First-principles data

When the (11-20) surface of GaBAs2 (P3m1) (7.3 Å film) is calculated with HSE06, the computed smallest direct gap is 1.811 eV.
We ran PBEsol on the (100) surface of BaCuPS4 (I-4) (16.9 Å film) and found that its computed smallest direct gap is 2.013 eV.